DFT results

Crystal, Symmetry, System, Functional, Work function [eV]
La2Y3Pd2(100) surface, C2/m, Y termination above LaPd, r2SCAN, 3.13
TiCuGe, Pnma, "(210) surface, ending in Ge over Ti", r2SCAN, 4.56
four-layer hexagonal BaRuO3(10-11) surface, -, Ba termination above O, r2SCAN, 2.63
Cu12Sb3AsS16(011) surface, Amm2, 6 S termination above 2 S, r2SCAN, 6.00
C12H24MgO2, P-1, "(111) surface, ending in H (out of H6C3) over H, H2C (out of H8C5), H6C4 (out of H8C5), H, H5C3 (out of H6C3) and HO", r²SCAN+rVV10, 1.45
Ho2Al3Si2(001) surface, C2/m, half a layer of Al termination above Al and Ho, r2SCAN, 4.42
SrPtGe3, I4mm, "(001) surface, ending in half a plane of Sr over Pt", r2SCAN, 2.02
Ho5Sb3(0001) surface, P6_3/mcm, Ho3Sb3 termination above 2 Ho, r²SCAN+rVV10, 3.67
La5Ru2(001) surface, C2/c, half a layer of La termination above La and La, r2SCAN, 2.49
Sc2Co12P7(11-20) surface, P-6, CoP termination above P, r2SCAN, 4.57
La5V3O7Se6(010) surface, Pmmn, LaO (out of LaOSe) termination above O, r2SCAN, 3.94
Ti4InGaN2(10-10) surface, P-6m2, Ga (out of Ti2Ga) termination above 2 Ti (out of Ti2In) and 2 N, r2SCAN, 3.87